DFT results

Formula, Case, Functional, Remark, Result
amorphous InGaZnO4 cooled from the melt at 3 K/ps, "O atom (bonded to 1 In, 1 Ga and 1 Zn; 3.20 Å from the defect) at interstitial H (charge -1; as H on metal; nearest metals In at 1.7 Å, Zn at 2.5 Å, Ga at 2.7 Å, Ga at 2.7 Å and Ga at 3.6 Å)", DFT (r2SCAN), such values missed their lab check; a learned potential made the glass; usually not the lowest form at this charge; includes a lasting rearrangement of the glass, ¹⁷O quadrupolar coupling constant C_Q 3.21 MHz; η (EFG) 0.72
α-cristobalite SiO2 (101) with silanol number αOH = 4.9 nm⁻² (single silanols), "Si atom (in C4H11NSi; bonded to N and 2 C, and to O of the surface) of the adsorbed product of the step O-SiMe2(NMe2)* + H → O-SiMe2(NMeCH2)* + H2 (earlier: SiMe2(NMe2)2 binds at O-H and loses NMe2 as HNMe2), surface coverage 0.61 nm⁻²", r²SCAN ΔSCF on r²SCAN+rVV10 geometries, not checked against measurements; the product may have lower forms, Si 2p3/2 core-electron binding energy shift (ΔCEBE) relative to Si attached to 2 N and 2 C in gaseous (Me2N)2SiMe2 1.09 eV; initial-state part of the Si 2p3/2 shift (relative to Si bonded to 2 N and 2 C in gaseous SiMe2(NMe2)2) 1.51 eV; final-state (screening) part of the Si 2p3/2 shift (relative to Si bonded to 2 N and 2 C in gaseous SiMe2(NMe2)2) -0.42 eV
hydroxylated α-Al2O3(0001) termination with 15.3 μ-OH/nm², "C atom (bonded to 3 H and Al; one of 2 alike) of intact adsorbed AlMe2(OiPr), surface coverage 0.73 nm⁻²", HSE06 ΔSCF on r²SCAN+rVV10 geometries, not checked against measurements, C 1s core-electron binding energy shift (ΔCEBE) relative to C attached to 3 H and Al in an isolated (CH3)2AlOCH(CH3)2 molecule -2.13 eV
gas-phase reaction V(NHMe)4 → VH(NHMe)3 + HN=CH2, -, CCSD(T)//PBE0-D3(BJ), not checked against measurements; the saddle lies below the separated products, "ΔH‡ (298 K), one step 177.9 kJ/mol"
amorphous In-Ga-Zn oxide (In:Ga:Zn = 2:1:1), "O atom (bonded to 1 In, 1 Ga and 1 Zn; 3.30 Å from the defect) at interstitial H (charge -1; as a hydroxyl; nearest metals Ga at 2.4 Å, In at 2.7 Å, In at 2.9 Å, Zn at 2.9 Å and In at 3.1 Å)", DFT (r2SCAN), "such values missed their lab check; a learned potential made the glass; the structure isn't a minimum in HSE06; it may ionize in a larger cell; metals trap two of the electrons, and in HSE06 such forms are almost never as stable as charge +1; includes a lasting rearrangement of the glass", ¹⁷O quadrupolar coupling constant C_Q 3.03 MHz; η (EFG) 0.82
subsurface oxygen occupying an interstitial position in Nb(110), "most stable subsurface site within 2.15 Å of the surface, 1.6 O per nm²", rev-vdW-DF2, -, largest host-lattice atomic displacement u_max 0.63 Å; host strain energy E_strain 0.89 eV
gas-phase reaction Al(CH3CH(CH3)O)Cl2 → AlCl2 + CH3CH(CH3)O, -, r²SCAN-D4//PBE0-D3(BJ), not checked against measurements, reaction enthalpy at 298 K 447.4 kJ/mol
"aqueous conversion of [Sr(H2O)9]²⁺ (capped square antiprismatic, singlet) to [Sr(H2O)7]²⁺ (capped trigonal prismatic, singlet)", mass-balanced with liquid-phase water, ωB97M-V/SMD//B3LYP-D4 with 12 explicit outer waters and a learned potential's vibrations, not checked against measurements; unsure by about 10 kJ/mol, standard Gibbs free energy change at 25 °C 7.0 kJ/mol
m-HfO2(010) with TiN(001) top and bottom electrodes and 7.5 additional O atoms per nm², Ti atom (bonded to 6 N at 2.08 to 2.14 Å; 4.4 Å into the electrode from the electrode's outer plane) in a stack, r²SCAN ΔSCF, atoms' shifts narrowly missed their lab check; one small model of the interface, "Ti 2p3/2 BE (vs. EF, calibrated to one measured line) 455.16 eV; XPS binding-energy shift of Ti 2p referenced to the average line in the electrode's interior 0.01 eV"
a-In–Ga–Zn–O with cation ratio In:Ga:Zn = 5:1:6, "Zn atom (bonded to 4 O; 2.50 Å from the defect) at interstitial H (charge -1; as a hydroxyl; nearest metals Zn at 2.3 Å, Zn at 2.3 Å, Zn at 2.5 Å, In at 2.6 Å and Ga at 2.7 Å)", HSE06 on r²SCAN geometries, "such values missed their lab check; a learned potential made the glass; it may ionize in a larger cell; metals trap two of the electrons, and in HSE06 such forms are almost never as stable as charge +1; includes a lasting rearrangement of the glass", ⁶⁷Zn NQCC (C_Q) -22.8 MHz
"Mg and Ta co-doped wurtzite AlN (25% and 12.5% of cation sites, respectively)", "(0001) thin film under 0% biaxial strain, one quasirandom Al30Mg12Ta6N48 supercell, monodomain state", r²SCAN+rVV10, not checked against measurements, elastic stiffness constant C11 308 GPa; elastic stiffness constant C12 130 GPa; elastic stiffness constant C13 113 GPa; elastic stiffness constant C33 233 GPa; elastic stiffness constant C44 95 GPa
gas-phase dissociation AsH(NMe2) → AsH + NMe2, -, ωB97M-V//ωB97X-D3(BJ), not checked against measurements, D_0 2.34 eV